Calculated properties

S substituting for Si at the coincidence interface of tetragonal MoSi2(110) with two sheets of graphene (one solute atom per 0.71 nm², matched at 4:13 surface cells, rotated by 13.9°, graphene strained by 2.1% and 1.8%) was studied in r²SCAN+rVV10 (remark: not checked against measurements; an idealized interface, with no sites tried inside the graphene; the solute relaxes over 1 Å off that site), where its segregation energy from a substitutional site in bulk MoSi2 (negative if bound) (most stable site) equals -2.02 eV.

Al_Mo at the (112)[1-10] symmetric tilt grain boundary in C11b MoSi2 (area per solute atom of 0.82 nm²) was studied in PBEsol (remark: not checked against measurements), where its segregation energy from a substitutional site in bulk MoSi2 (negative if bound) (most stable site) equals -1.45 eV.

chlorine on Mo sites in the tetragonal MoSi2(110) / Ti-terminated TiN(111) coincidence interface (0.71 nm² of interface per solute atom, surface cell ratio 4:9, relative rotation 0.1°, residual TiN strain 0.9% / 0.6%) was studied in r2SCAN (remark: not checked against measurements; an idealized interface, with no sites tried inside the TiN), where its segregation energy from a substitutional site in bulk MoSi2 (negative if bound) (most stable site) equals -3.35 eV.

Within r2SCAN, B substituting for Si at the coincidence interface of tetragonal MoSi2(110) with Ta-terminated WC-type TaN(0001) (substituting on the most open Si site, one solute atom per 0.71 nm², matched at 4:9 surface cells, rotated by 0.1°, TaN strained by 2.8% and 2.5%) (remark: not checked against measurements; an idealized interface, with no sites tried inside the TaN; the solute relaxes over 1 Å off that site) is found to have a segregation energy from a substitutional site in bulk MoSi2 (negative if bound) of -0.79 eV.

Cl substituting for Mo at the metastable form of the coincidence interface of tetragonal MoSi2(110) with O-terminated α-quartz SiO2(0001) (substituting for Mo 0.2 Å from the interface plane, towards the SiO2, one solute atom per 1.59 nm², matched at 9:7 surface cells, rotated by 19°, SiO2 strained by 4.4% and 4%) was studied in r2SCAN (remark: not checked against measurements; an idealized interface, with no sites tried inside the SiO2; the partner has distorted; the clean interface may be only metastable; the host has moments that may be an artifact; an atom of the other material was displaced; the solute relaxes over 1 Å off that site), where its segregation energy from a substitutional site in bulk MoSi2 (negative if bound) equals -8.18 eV.

Within r2SCAN, S substituting for Si at the coincidence interface of tetragonal MoSi2(110) with Ru(0001) (Si site, d = 3.4 Å from interface, 1.24 nm²/solute atom, surface cells 7:19, twist θ = 4.2°, ε(Ru) = 1.6% and 1.3%) (remark: not checked against measurements; an idealized interface, with no sites tried inside the Ru) is found to have a segregation energy from a substitutional site in bulk MoSi2 (negative if bound) of -0.88 eV.

Mo substituting for Si at the coincidence interface of tetragonal MoSi2(110) with bcc Ta(110) (substituting on the most compressed Si site, one antisite atom per 1.06 nm², matched at 3:7 surface cells, rotated by 24.7°, Ta strained by 1.4% and -3.1%) was studied in r2SCAN (remark: not checked against measurements; an idealized interface, with no sites tried inside the Ta), where its segregation energy from a substitutional site in bulk MoSi2 (negative if bound) equals -0.72 eV.

Sb substituting for Si at the coincidence interface of tetragonal MoSi2(110) with Si-terminated 3C-SiC(111) (solute on the most open Si site, one per 0.71 nm², 4:9 cell match, 0.1° rotation, SiC strain -2% and -2.3%) was studied in r2SCAN (remark: not checked against measurements; an idealized interface, with no sites tried inside the SiC), where its segregation energy from a substitutional site in bulk MoSi2 (negative if bound) equals -1.06 eV.

Si substituting for Mo at the coincidence interface of tetragonal MoSi2(110) with β-Si3N4(0001) (antisite defect on an Mo site 1.1 Å off the interface plane, 1 antisite per 0.53 nm², 3:1 surface-cell ratio, 29.9° in-plane rotation, Si3N4 under 3.1% and 2.8% strain) was studied in r2SCAN (remark: not checked against measurements; an idealized interface, with no sites tried inside the Si3N4; the two sides sheared, so it depends on the coverage), where its segregation energy from a substitutional site in bulk MoSi2 (negative if bound) equals -4.77 eV.

Within r2SCAN, S substituting for Si at the coincidence interface of tetragonal MoSi2(110) with Ti(0001) (1 solute per 0.71 nm², 4:9 surface unit cell match, twist angle 0.1°, Ti strain 2.8% and 2.5%) (remark: not checked against measurements; an idealized interface, with no sites tried inside the Ti; a lower structure may exist; a lower, rearranged form isn't counted) is found to have a segregation energy from a substitutional site in bulk MoSi2 (negative if bound) (most stable site) of -1.79 eV.

Within r2SCAN, S substituting for Si at the coincidence interface of tetragonal MoSi2(110) with N-terminated wurtzite AlN(000-1) (substitutional on Si (0.8 Å from the interface plane, one solute per 0.71 nm²), 4:9 commensurate cells, misorientation 0.1°, AlN strains -2.8% and -3.1%) (remark: not checked against measurements; an idealized interface, with no sites tried inside the AlN) is found to have a segregation energy from a substitutional site in bulk MoSi2 (negative if bound) of -1.35 eV.